Simulation summary

Compound, Space group, Case, Functional, Result
rock-salt CaO, Fm-3m, "gap: G0W0, wavelength: 589, thickness: 500", r2SCAN meta-GGA, theoretical Kane energy at the minimum direct band gap 3.07 eV
K3Mo2Br9, P63/m, -, r²SCAN+U+rVV10, theoretical Kane energy at the minimum direct band gap 0.00 eV; theoretical energy of the absorption threshold above the fundamental gap 0.25 eV